Crystal & Space group & Method & E_f [eV per atom] \\
\hline
ordered SnSe₀.₈Te₀.₂ & I4/mmm & PET-OMat-S (machine-learned potential) & -0.40 \\